DFT results

When Cr2AlAs in P21 (+3% (100) biaxial strain) is calculated with rSCAN, the average DOS within approximately ±0.2 eV of the Fermi level is 0.709 states/eV per atom, the degree of spin polarisation around EF is 3.09 % and the largest local magnetic moment (spin contribution) is 2.078 μB.